First-principles data

Q: What does r2SCAN give for Al2Ga5N5AsP (space group Cm, no. 8)?
A: The ΔE_mix vs. Cm Ga5Al2N5P2 and Cm Ga5Al2N5As2 is 2.476 meV atom⁻¹.